Computed values

| Crystal | Space group | Case | Method | Remark | Result | expt. |
|---|---|---|---|---|---|---|
| B4N3P | Cm | -1.5% biaxial strain in the (001) plane, other dimensions held | vdW-DF2 | - | computed band gap 1.48 eV | - |
| Ta₃NbAs₄O₄ | P1 | - | PBEsol+DMFT | - | largest lasting moment of a d shell in the paramagnet 0.136 μB; largest instantaneous moment of a d shell 1.617 μB; mass enhancement of the quasiparticles 1.037 | - |
| CsRbZnS | F-43m | - | DFT (PBEsol) | - | hole mass (harmonic mean over directions) 1.006 m_e; shear modulus (Hill average) 8.45 GPa; Young's modulus (Hill average) 21.87 GPa; elastic constant C11 24.60 GPa; elastic constant C12 14.26 GPa | - |
| Cd₂Si₃GeO₁₀ | P-1 | - | PBEsol+D3 | doubtful: it includes the strain energy of another functional's geometry | formation energy -2.24 eV per atom | - |
| CsAgH₂I₄ | I422 | - | DFT (r2SCAN) | without LO-TO splitting | highest zone-center phonon frequency 691 cm⁻¹ | - |
| Sc₂Pd₂LiAu | Amm2 | - | PET-MAD-S 1.6 (machine-learned potential) | - | formation energy -0.75 eV per atom | - |
| Cu₂CdGeSSe₃ | Cm | at a pressure of 2 GPa | PET-MAD-S 1.6 (machine-learned potential) | - | volume 21.6 Å³ per atom | - |
| AuAg | R-3m | - | DFT (PBEsol) | - | formation energy -0.05 eV per atom | Ag0.5Au0.5 (alloy, Fm-3m): formation enthalpy -0.95 kcal/mol (solid solution) |
| PbSnTeSe | P2₁/m | +2.4% [100]/[010] shear strain | PET-OMat-S (machine-learned potential) | - | energy relative to the unstrained cell 1.338 meV/atom; shear stress 0.553 GPa | - |
| MgAl₂Se₄ | P-42m | - | rev-vdW-DF2 | without LO-TO splitting | highest zone-center phonon frequency 406 cm⁻¹ | - |
| GaAl3BAs5 | R3m | - | PET-OMat-S (machine-learned potential) | - | formation energy -0.23 eV per atom | - |
| RhGeO₄ | Cmmm | +2% axial strain along [010] at fixed cross-section | DFT (r2SCAN) | - | density of states within about 0.2 eV of the Fermi level 0.506 states/eV per atom; energy relative to the unstrained cell 6.786 meV/atom; uniaxial stress, positive in tension 10.40 GPa | - |
| ordered chalcopyrite ZnSnP₂ | - | (001) in-plane biaxial strain of +2%, no out-of-plane cell relaxation | DFT (PBEsol) | - | energy relative to the unstrained cell 8.366 meV/atom; mean in-plane stress, positive in tension 2.977 GPa | - |
| CoNiGeSi₃ | R3m | -0.8% uniaxial strain parallel to [0001] | hybrid DFT (HSE06) | - | density of states within about 0.2 eV of the Fermi level 0.153 states/eV per atom; energy relative to the unstrained cell 0.480 meV/atom; uniaxial stress, positive in tension -1.708 GPa | - |
| GeSi₉ | Imm2 | with the lattice vectors of SnSi₉ | GW (G0W0 from PBE) | - | computed smallest direct gap 1.304 eV | - |
| Ba₃P₂S₈ | R-3m | - | HLE16 | - | mean electronic relative permittivity 4.307; long-wavelength refractive index (mean over directions) 2.075; birefringence (extraordinary less ordinary index) -0.080 | - |
| Hg₂OTe | I-42d | - | hybrid DFT (HSE06) | - | lowest optical phonon at the zone centre (negative if imaginary) 21.10 cm⁻¹ | - |
| YScCTe | P-3m1 | - | vdW-DF | - | volume 21.2 Å³ per atom | - |
| In₂Al₂SbAs₃ | P-4m2 | +0.75% uniaxial strain parallel to [001] | DFT (PBEsol) | - | energy relative to the unstrained cell 0.236 meV/atom; uniaxial stress, positive in tension 0.381 GPa | - |
| Pb₂CdI₆ | P-31m | at a pressure of 3 GPa | HISS+SOC | - | computed smallest direct gap 2.396 eV | - |
| SrCaMgAsP | Cmc21 | - | DFT (r2SCAN) | without LO-TO splitting | highest zone-center phonon frequency 311 cm⁻¹ | - |
| ScInY₂N₄ | C2/m | - | PET-OMat-S+D3(BJ) (machine-learned potential) | - | shear modulus (Hill average) 106.1 GPa; Young's modulus (Hill average) 263.0 GPa; Poisson's ratio (Hill average) 0.239; longitudinal speed of sound in a polycrystal 7.066 km/s; transverse speed of sound in a polycrystal 4.136 km/s; elastic Debye temperature 578.1 K | - |
| SrZnO₂ | P4/mmm | - | DFT (r2SCAN) | - | density of states within about 0.2 eV of the Fermi level 0.057 states/eV per atom | - |
| NaMg₂AlS₄ | I-42m | -1.2% (100) biaxial strain | r²SCAN+D3(BJ) | - | energy relative to the unstrained cell 1.379 meV/atom; mean in-plane stress, positive in tension -0.838 GPa | - |
| YRhCoP₂ | I-4m2 | - | DFT (PBEsol) | not the ground state | lowest optical phonon at the zone centre (negative if imaginary) 128.2 cm⁻¹ | - |
| L10 FePt | P4/mmm | +3% uniaxial strain parallel to [100] | HSE12s | doubtful | energy relative to the unstrained cell 5.916 meV/atom | - |
| SiO2 | P6322 | +0.8% uniaxial strain along [0001] | Vashishta (force field) | - | lowest optical phonon at the zone centre (negative if imaginary) -89.37 cm⁻¹ | - |
| tetragonal ZrO₂ | - | - | DFT (r2SCAN) | doubtful: two programs disagree under PBEsol | static dielectric constant 55.8 | static permittivity 26 (tetragonal, ceramic, 298 K, at 100 kHz) |
| FeGe₂ | I4/mcm | (110) in-plane biaxial strain of +2.4%, no out-of-plane cell relaxation | SevenNet-0 (machine-learned potential) | - | lowest optical phonon at the zone centre (negative if imaginary) -74.07 cm⁻¹ | - |
| Y₂S₂Te | P-3m1 | - | r²SCAN-L | - | mean electron effective mass 0.65 electron masses | - |
| Ti₃GaC | Pm-3m | - | SG4 | - | volume 14.0 Å³ per atom | - |
| Cd₂Sc₃InO₈ | R-3m | - | DFT (PBEsol) | - | mean electronic relative permittivity 4.653; long-wavelength refractive index (mean over directions) 2.157; birefringence (extraordinary less ordinary index) 0.011 | - |